Relaxed structures from a DFT study of Cu on Ga's site at the Ga core of the 30° Shockley partial in GaSb (F-43m)

They can include metastable forms and reference structures, such as a clean host or a free molecule. Learned potentials proposed many of the starting structures, and made any amorphous part.

The defect in the dipole's cell (CuGa287Sb288, charge -2), relaxed in r2SCAN:
576
Lattice="23.1983 -21.2788 1.0439 21.9976 21.2788 -0.9209 0 0 17.3492" pbc="T T T"
Sb 13.519 10.177 -0.382
Ga 31.076 11.064 -0.311
Sb 18.608 6.633 -0.184
Ga 28.626 7.508 -0.205
Sb 21.088 10.166 -0.17
Sb 28.592 10.158 -0.218
Ga 23.592 11.046 -0.163
Ga 16.041 11.057 -0.245
Sb 16.068 13.723 -0.232
Ga 18.588 14.601 -0.151
Ga 26.092 14.588 -0.164
Sb 23.713 3.081 -0.053
Ga 18.678 3.979 -0.099
Ga 26.203 3.967 -0.079
Sb 26.134 6.62 -0.149
Ga 21.116 7.51 -0.148
Sb 23.593 13.702 -0.135
Sb 26.12 17.243 -0.089
Sb 18.653 17.26 -0.075
Ga 21.173 18.156 -0.039
Sb 21.352 -0.452 0.092
Ga 16.465 0.448 0.084
Ga 23.842 0.429 0.074
Sb 19.007 -3.987 0.24
Ga 21.501 -3.103 0.207
Sb 14.022 -0.486 0.179
Ga 14.04 -3.144 0.324
Ga 29.05 -3.111 0.286
Sb 31.688 -7.513 0.439
Ga 11.609 -6.822 0.506
Sb 11.627 -4.21 0.516
Sb 34.216 -3.893 0.453
Sb 9.079 -7.583 0.64
Ga 34.207 -6.572 0.551
Ga 6.608 -3.131 0.772
Ga 36.757 -3.026 0.908
Sb 6.647 -0.457 0.927
Ga 4.21 0.477 1.027
Sb 44.568 -0.456 1.147
Ga 42.084 0.446 1.187
Sb 36.907 -0.369 1.318
Sb 4.557 3.116 1.274
Ga 7.113 3.98 1.347
Sb 7.179 6.642 1.467
Ga 37.303 4.047 1.588
Sb 37.348 6.69 1.644
Ga 9.717 7.496 1.689
Sb 12.367 3.037 1.846
Sb 34.811 3.235 1.814
Ga 32.346 7.596 1.821
Sb 32.334 10.227 1.843
Ga 12.256 11.093 1.761
Sb 14.812 6.629 1.875
Sb 17.313 10.173 1.935
Sb 10.364 -0.67 2.017
Ga 14.868 3.969 1.981
Ga 29.948 3.983 2.022
Sb 22.377 6.623 2.031
Sb 29.884 6.641 1.957
Ga 17.328 7.513 1.969
Ga 24.877 7.502 2.021
Sb 24.843 10.157 2.002
Ga 27.34 11.039 1.96
Ga 19.826 11.053 1.995
Sb 19.841 13.711 2.019
Sb 27.331 13.689 1.986
Ga 22.35 14.596 2.043
Sb 19.952 3.089 2.093
Sb 27.465 3.088 2.095
Ga 22.45 3.969 2.106
Sb 22.401 17.253 2.121
Ga 24.907 18.151 2.106
Sb 32.489 -0.439 2.185
Ga 27.588 0.433 2.228
Sb 20.247 -18.17 2.349
Ga 22.751 -17.271 2.32
Sb 25.11 -0.46 2.254
Sb 17.621 -0.449 2.312
Ga 12.738 0.438 2.296
Ga 20.11 0.441 2.267
Sb 22.827 -14.615 2.414
Ga 25.34 -13.731 2.428
Ga 22.828 -6.645 2.447
Sb 22.767 -3.993 2.385
Ga 17.758 -3.101 2.412
Ga 25.268 -3.112 2.394
Ga 17.84 -13.709 2.482
Sb 17.85 -11.06 2.518
Sb 25.365 -11.074 2.465
Ga 20.348 -10.179 2.469
Ga 27.882 -10.195 2.515
Sb 20.327 -7.526 2.461
Sb 27.875 -7.535 2.497
Ga 15.316 -6.656 2.547
Sb 15.277 -4.006 2.501
Sb 30.348 -3.986 2.492
Ga 30.39 -6.645 2.581
Ga 10.336 -3.257 2.624
Ga 32.856 -3.056 2.552
Ga 34.793 0.711 2.624
Sb 32.942 -11.103 2.682
Ga 12.846 -10.207 2.665
Sb 12.834 -7.568 2.701
Sb 35.478 -7.507 2.747
Ga 7.825 -6.713 2.828
Sb 7.841 -4.072 2.886
Ga 38.008 -6.651 2.971
Sb 38.063 -3.989 3.042
Ga 8.098 0.455 2.991
Ga 40.609 -3.124 3.148
Sb 3.047 -0.461 3.198
Ga 0.574 0.454 3.245
Sb 40.879 -0.467 3.354
Ga 38.41 0.403 3.409
Sb 8.423 3.07 3.503
Sb 38.532 3.089 3.699
Ga 36.109 7.564 3.834
Ga 10.993 3.877 3.941
Sb 10.993 6.568 3.889
Ga 33.626 4.176 3.985
Sb 33.588 6.784 3.985
Ga 13.511 7.495 4.018
Sb 13.519 10.174 3.956
Ga 31.086 11.072 4.034
Ga 28.631 7.52 4.13
Sb 28.596 10.171 4.121
Ga 16.04 11.055 4.091
Sb 16.065 13.721 4.106
Sb 16.157 3.089 4.193
Sb 31.212 3.094 4.177
Ga 18.67 3.97 4.243
Sb 18.601 6.626 4.155
Sb 26.141 6.625 4.191
Ga 21.11 7.508 4.191
Sb 21.088 10.166 4.167
Ga 23.593 11.049 4.174
Sb 23.603 13.707 4.2
Ga 18.586 14.595 4.192
Ga 26.106 14.595 4.173
Sb 26.154 17.254 4.245
Sb 23.721 3.085 4.286
Ga 26.21 3.97 4.257
Sb 18.644 17.253 4.273
Ga 21.161 18.15 4.305
Sb 21.396 -0.453 4.43
Sb 28.815 -0.455 4.431
Ga 23.879 0.435 4.419
Ga 31.286 0.415 4.374
Sb 23.989 -18.164 4.478
Ga 19.014 -17.27 4.54
Ga 26.51 -17.267 4.497
Ga 21.512 -3.105 4.548
Ga 16.299 0.446 4.451
Sb 19.08 -14.613 4.628
Sb 26.593 -14.611 4.598
Ga 21.58 -13.725 4.593
Sb 21.598 -11.068 4.632
Ga 24.105 -10.186 4.632
Sb 24.089 -7.53 4.622
Ga 19.077 -6.644 4.634
Sb 19.021 -3.993 4.577
Sb 26.544 -3.999 4.582
Ga 29.05 -3.103 4.626
Sb 13.801 -0.481 4.57
Ga 29.119 -13.732 4.67
Sb 29.156 -11.067 4.696
Ga 16.605 -10.179 4.699
Sb 16.584 -7.533 4.698
Ga 26.6 -6.654 4.652
Ga 14.014 -3.124 4.666
Sb 14.118 -11.082 4.793
Ga 31.683 -10.183 4.826
Sb 31.699 -7.506 4.771
Sb 34.248 -3.882 4.779
Ga 11.545 -6.642 4.856
Ga 34.22 -6.568 4.878
Sb 11.523 -3.975 4.871
Sb 9.069 -7.564 4.986
Ga 6.666 -3.144 5.102
Ga 36.82 -3.089 5.221
Sb 6.908 -0.48 5.206
Ga 34.902 0.707 5.151
Ga 4.407 0.452 5.323
Sb 44.526 -0.461 5.516
Sb 37.199 -0.461 5.605
Ga 42.059 0.453 5.569
Sb 4.581 3.108 5.603
Ga 7.124 3.974 5.669
Sb 7.189 6.639 5.793
Ga 37.349 4.073 5.886
Sb 37.366 6.708 5.978
Ga 9.723 7.496 6.021
Sb 34.885 3.205 6.069
Ga 12.256 11.094 6.097
Sb 12.327 3.022 6.199
Sb 14.799 6.617 6.218
Ga 32.35 7.585 6.183
Sb 32.338 10.219 6.192
Ga 14.845 3.95 6.328
Ga 29.949 3.984 6.325
Sb 29.883 6.64 6.293
Ga 17.319 7.504 6.307
Sb 17.311 10.165 6.27
Sb 24.84 10.156 6.34
Ga 19.825 11.047 6.333
Ga 27.336 11.035 6.301
Sb 27.324 13.684 6.332
Sb 19.955 3.09 6.429
Sb 27.468 3.087 6.435
Ga 22.452 3.971 6.442
Sb 22.377 6.624 6.367
Ga 24.876 7.503 6.357
Sb 19.845 13.707 6.356
Ga 22.354 14.595 6.377
Ga 24.916 18.157 6.432
Sb 32.776 -0.369 6.466
Sb 22.41 17.253 6.453
Sb 17.646 -0.455 6.585
Sb 25.122 -0.456 6.617
Ga 20.125 0.441 6.57
Ga 27.607 0.435 6.6
Sb 20.248 -18.163 6.689
Ga 22.753 -17.265 6.661
Sb 22.775 -3.988 6.729
Ga 17.758 -3.106 6.736
Ga 25.278 -3.109 6.736
Sb 22.827 -14.609 6.752
Ga 17.859 -13.7 6.814
Ga 25.339 -13.719 6.766
Sb 25.371 -11.062 6.801
Ga 20.355 -10.173 6.809
Sb 20.33 -7.521 6.805
Sb 27.891 -7.52 6.832
Ga 22.833 -6.642 6.788
Sb 15.279 -4.014 6.82
Sb 30.383 -3.959 6.819
Ga 12.578 0.429 6.792
Sb 17.857 -11.053 6.857
Ga 27.889 -10.182 6.854
Ga 15.322 -6.663 6.871
Ga 30.412 -6.625 6.913
Ga 32.895 -3.012 6.866
Sb 32.944 -11.103 7.018
Ga 12.849 -10.217 6.96
Sb 12.838 -7.579 6.963
Sb 35.476 -7.506 7.085
Ga 10.304 -3.249 7.148
Ga 7.815 -6.719 7.179
Ga 38.01 -6.668 7.317
Sb 7.815 -4.082 7.263
Sb 38.066 -4.006 7.397
Ga 40.604 -3.125 7.499
Sb 3.099 -0.452 7.467
Ga 0.623 0.456 7.542
Ga 7.928 0.478 7.495
Sb 40.837 -0.461 7.737
Sb 10.289 -0.661 7.764
Ga 38.383 0.495 7.785
Sb 8.384 3.088 7.856
Sb 38.532 3.146 8.039
Sb 10.984 6.574 8.231
Ga 36.117 7.579 8.17
Ga 10.97 3.886 8.292
Ga 33.641 4.043 8.274
Sb 33.628 6.693 8.308
Sb 13.518 10.178 8.293
Ga 13.504 7.5 8.356
Ga 16.043 11.047 8.429
Ga 31.075 11.065 8.373
Sb 16.073 13.709 8.446
Sb 16.174 3.085 8.527
Sb 31.193 3.121 8.513
Sb 18.605 6.635 8.493
Sb 26.133 6.622 8.528
Ga 21.113 7.512 8.528
Ga 28.626 7.505 8.469
Sb 21.085 10.167 8.507
Sb 28.592 10.156 8.458
Ga 23.59 11.047 8.513
Sb 23.591 13.703 8.542
Ga 18.592 14.595 8.528
Ga 26.09 14.589 8.513
Ga 31.462 0.48 8.643
Sb 23.716 3.082 8.623
Ga 18.675 3.981 8.576
Ga 26.207 3.969 8.595
Sb 26.118 17.244 8.589
Sb 18.659 17.254 8.611
Ga 21.179 18.152 8.641
Sb 28.958 -0.447 8.745
Sb 23.999 -18.163 8.812
Ga 26.52 -17.268 8.825
Sb 21.355 -0.451 8.774
Ga 16.459 0.449 8.759
Ga 23.848 0.43 8.763
Ga 19.035 -17.261 8.886
Sb 26.597 -14.61 8.927
Ga 21.587 -13.72 8.933
Sb 19.008 -3.987 8.916
Sb 26.571 -3.984 8.918
Ga 21.503 -3.102 8.884
Sb 14.017 -0.485 8.854
Sb 19.085 -14.604 8.969
Ga 29.125 -13.74 9.002
Sb 21.607 -11.063 8.97
Sb 29.158 -11.072 9.031
Ga 16.597 -10.18 9.037
Ga 24.114 -10.18 8.971
Sb 16.57 -7.531 9.038
Sb 24.104 -7.523 8.958
Ga 19.065 -6.639 8.972
Ga 26.616 -6.642 8.988
Ga 14.038 -3.143 8.999
Ga 29.088 -3.101 8.963
Sb 14.097 -11.054 9.13
Sb 31.696 -7.507 9.11
Sb 34.227 -3.889 9.115
Ga 31.682 -10.185 9.162
Ga 11.607 -6.821 9.181
Ga 34.216 -6.577 9.221
Sb 11.625 -4.21 9.191
Sb 9.078 -7.583 9.32
Ga 6.605 -3.128 9.45
Ga 36.784 -3.122 9.564
Sb 6.643 -0.455 9.606
Ga 4.206 0.478 9.709
Sb 44.594 -0.46 9.839
Sb 37.128 -0.464 9.922
Ga 42.121 0.45 9.901
Sb 4.554 3.116 9.951
Ga 7.11 3.98 10.022
Sb 7.177 6.641 10.141
Ga 37.376 4.079 10.261
Sb 37.366 6.715 10.319
Ga 9.716 7.496 10.364
Ga 12.253 11.094 10.436
Ga 34.886 0.712 10.502
Sb 12.366 3.037 10.521
Sb 34.866 3.308 10.502
Ga 32.366 7.56 10.494
Sb 32.343 10.201 10.512
Sb 14.81 6.631 10.55
Sb 29.891 6.637 10.629
Ga 17.326 7.515 10.646
Sb 17.311 10.175 10.615
Ga 27.339 11.038 10.635
Sb 10.361 -0.67 10.692
Ga 14.865 3.971 10.657
Ga 29.949 3.982 10.7
Sb 22.375 6.624 10.705
Ga 24.875 7.504 10.696
Sb 24.842 10.157 10.677
Ga 19.824 11.053 10.673
Sb 19.839 13.711 10.701
Sb 27.331 13.688 10.661
Ga 22.348 14.596 10.722
Sb 19.949 3.09 10.767
Sb 27.471 3.083 10.766
Ga 22.448 3.971 10.779
Sb 22.4 17.253 10.804
Ga 24.905 18.151 10.785
Sb 25.16 -0.454 10.92
Ga 20.102 0.442 10.94
Ga 27.662 0.431 10.899
Sb 20.257 -18.164 11.035
Ga 22.76 -17.266 11
Sb 17.615 -0.45 10.985
Sb 32.603 -0.443 10.95
Ga 12.735 0.438 10.972
Sb 22.832 -14.61 11.091
Ga 25.345 -13.726 11.103
Sb 25.372 -11.067 11.14
Ga 20.356 -10.172 11.143
Sb 20.334 -7.52 11.134
Ga 22.836 -6.639 11.119
Sb 22.779 -3.986 11.057
Ga 17.755 -3.102 11.085
Ga 25.283 -3.107 11.066
Ga 17.862 -13.697 11.157
Sb 17.858 -11.051 11.192
Ga 27.889 -10.187 11.191
Sb 27.887 -7.525 11.171
Ga 15.316 -6.66 11.22
Sb 15.275 -4.009 11.174
Sb 30.381 -3.973 11.174
Ga 12.848 -10.213 11.335
Ga 30.406 -6.638 11.258
Ga 10.335 -3.257 11.299
Ga 32.918 -3.094 11.263
Sb 32.941 -11.104 11.357
Sb 12.833 -7.573 11.373
Sb 35.472 -7.506 11.429
Ga 7.824 -6.712 11.504
Ga 38.008 -6.672 11.647
Sb 7.84 -4.071 11.563
Sb 38.062 -4.015 11.734
Ga 8.098 0.457 11.667
Ga 40.598 -3.126 11.826
Sb 3.046 -0.461 11.884
Ga 0.572 0.453 11.943
Sb 40.844 -0.462 12.032
Ga 38.386 0.464 12.161
Sb 8.422 3.071 12.177
Sb 38.524 3.135 12.414
Ga 36.117 7.562 12.519
Ga 10.992 3.878 12.617
Sb 10.992 6.569 12.564
Sb 13.517 10.177 12.631
Ga 33.613 4.117 12.742
Sb 33.608 6.739 12.657
Ga 13.51 7.498 12.693
Ga 31.091 11.06 12.702
Sb 18.6 6.627 12.831
Ga 28.634 7.517 12.805
Sb 21.087 10.166 12.843
Sb 28.598 10.168 12.792
Ga 23.592 11.049 12.85
Ga 16.037 11.062 12.772
Sb 16.057 13.729 12.795
Ga 26.106 14.594 12.847
Sb 16.157 3.089 12.867
Sb 31.189 3.1 12.869
Ga 18.669 3.971 12.917
Ga 26.211 3.969 12.93
Sb 26.143 6.623 12.861
Ga 21.109 7.508 12.866
Sb 23.603 13.707 12.877
Ga 18.578 14.602 12.869
Sb 26.156 17.253 12.921
Sb 23.721 3.085 12.954
Sb 18.631 17.261 12.957
Ga 21.15 18.153 12.983
Sb 21.401 -0.453 13.091
Sb 28.893 -0.454 13.105
Ga 16.297 0.446 13.125
Ga 23.886 0.433 13.072
Sb 23.987 -18.165 13.16
Ga 19.019 -17.263 13.227
Ga 26.509 -17.268 13.175
Sb 19.021 -3.992 13.249
Ga 21.514 -3.104 13.217
Sb 13.8 -0.482 13.244
Ga 31.381 0.451 13.168
Sb 19.083 -14.606 13.311
Sb 26.591 -14.612 13.274
Ga 21.583 -13.721 13.27
Ga 29.117 -13.734 13.345
Sb 21.601 -11.064 13.308
Ga 24.108 -10.183 13.306
Sb 24.094 -7.527 13.295
Ga 26.606 -6.65 13.326
Ga 19.077 -6.644 13.306
Sb 26.555 -3.993 13.254
Ga 14.014 -3.125 13.34
Ga 29.067 -3.108 13.31
Sb 29.154 -11.07 13.372
Ga 16.605 -10.181 13.375
Sb 16.584 -7.534 13.371
Sb 14.116 -11.084 13.465
Ga 31.68 -10.187 13.501
Sb 31.694 -7.512 13.453
Ga 11.546 -6.646 13.528
Sb 11.524 -3.979 13.544
Sb 34.248 -3.891 13.505
Ga 34.21 -6.57 13.565
Sb 9.072 -7.573 13.655
Ga 6.667 -3.143 13.778
Ga 36.82 -3.049 13.889
Sb 6.912 -0.479 13.883
Ga 4.412 0.451 14.002
Sb 44.488 -0.457 14.201
Sb 36.962 -0.412 14.176
Ga 42.002 0.445 14.273
Sb 4.583 3.107 14.279
Ga 7.125 3.974 14.344
Sb 7.189 6.639 14.468
Ga 37.287 4.104 14.605
Cu 34.845 0.712 14.707
Sb 37.367 6.731 14.67
Ga 9.723 7.496 14.696
Sb 34.863 3.17 14.81
Ga 12.254 11.095 14.774
Sb 12.329 3.022 14.873
Sb 14.8 6.617 14.892
Ga 32.361 7.569 14.858
Sb 17.31 10.169 14.948
Sb 32.341 10.207 14.858
Ga 14.846 3.951 15.003
Ga 29.935 3.99 15.034
Sb 22.379 6.623 15.04
Sb 29.884 6.642 14.967
Ga 17.318 7.507 14.983
Ga 24.878 7.501 15.029
Sb 24.842 10.154 15.013
Ga 19.824 11.05 15.007
Ga 27.339 11.033 14.973
Sb 19.843 13.709 15.03
Sb 27.326 13.682 15.004
Sb 19.956 3.089 15.101
Sb 27.459 3.083 15.106
Ga 22.453 3.969 15.113
Ga 22.352 14.596 15.052
Sb 22.408 17.254 15.126
Ga 24.914 18.157 15.106
Ga 20.129 0.44 15.235
Ga 27.594 0.427 15.243
Ga 22.742 -17.271 15.341
Sb 17.648 -0.456 15.256
Sb 25.112 -0.46 15.268
Sb 32.734 -0.399 15.302
Sb 20.235 -18.17 15.377
Sb 22.819 -14.615 15.43
Ga 25.331 -13.727 15.443
Sb 22.772 -3.989 15.399
Ga 17.759 -3.107 15.409
Ga 25.273 -3.112 15.404
Ga 17.858 -13.688 15.497
Sb 25.361 -11.072 15.478
Sb 17.859 -11.044 15.535
Ga 20.356 -10.169 15.484
Ga 27.878 -10.196 15.53
Sb 20.33 -7.518 15.479
Sb 27.873 -7.538 15.51
Ga 15.322 -6.664 15.545
Ga 22.832 -6.642 15.46
Sb 15.28 -4.014 15.493
Sb 30.356 -3.995 15.508
Ga 12.582 0.429 15.468
Ga 12.848 -10.22 15.637
Sb 12.838 -7.581 15.637
Ga 30.388 -6.65 15.594
Ga 32.847 -3.027 15.581
Sb 32.943 -11.104 15.694
Sb 35.469 -7.507 15.767
Ga 7.818 -6.722 15.848
Ga 10.306 -3.251 15.822
Sb 7.818 -4.085 15.935
Ga 37.992 -6.635 16
Sb 38.032 -3.97 16.088
Sb 3.094 -0.453 16.138
Ga 40.572 -3.107 16.176
Ga 0.615 0.453 16.211
Ga 7.935 0.479 16.17
Sb 10.293 -0.663 16.438
Sb 40.699 -0.44 16.415
Ga 38.174 0.464 16.432
Sb 8.387 3.089 16.531
Sb 38.488 3.122 16.721
Sb 10.985 6.574 16.905
Ga 36.098 7.586 16.857
Ga 10.973 3.886 16.965
Ga 33.633 4.067 16.96
Sb 33.608 6.709 17.009
Ga 13.506 7.5 17.031
Sb 16.178 3.084 17.201
Sb 31.184 3.112 17.194
Ga 31.304 0.451 17.315
Sb 28.841 -0.461 17.429
Sb 23.997 -18.166 17.486
Ga 26.519 -17.27 17.5
Ga 18.99 -17.276 17.563
Sb 19.07 -14.617 17.647
Sb 26.595 -14.614 17.601
Ga 21.572 -13.729 17.61
Sb 21.597 -11.072 17.646
Ga 24.103 -10.19 17.646
Sb 24.09 -7.534 17.634
Ga 19.064 -6.639 17.647
Sb 26.543 -3.999 17.594
Ga 29.123 -13.744 17.676
Sb 29.154 -11.077 17.706
Ga 16.594 -10.177 17.715
Sb 16.569 -7.529 17.714
Ga 26.599 -6.655 17.664
Sb 14.094 -11.048 17.811
Ga 31.679 -10.188 17.838
